r2SCAN+rVV10 gives the (11-1) surface of Cd4AsP3 (P21) a surface formation energy of 0.8 J m⁻². r2SCAN+rVV10 gives the (100) surface of K2MoO2F4 (Cm) a surface formation energy of 0.3 J m⁻². r2SCAN gives CaFeO<sub>3</sub>(10-1) (Pnma) a surface formation energy of 1.3 J m⁻². r2SCAN predicts that InHfTaO<sub>6</sub>(210) (P4<sub>2</sub>nm) has a surface formation energy of 1.5 J m⁻².